Computed values

## GaY8Se4S3 (R-3m, rhombohedral)
TM results
remark: doubtful: it includes the strain energy of another functional's geometry
formation energy: -1.86 eV per atom

## SrMg2Sn2 (P4/nmm), (100) surface, 9.5 Å film
r²SCAN+rVV10 results
work function: 3.54 eV